DFT results

Sc2Pt5Zn, thin (100)-oriented layer, thickness: approx. 8 Å, indexing: ordered cell, substitution: Ir for outermost Pt | DFT-HSE06 | calculated electronic band gap: 0.0 eV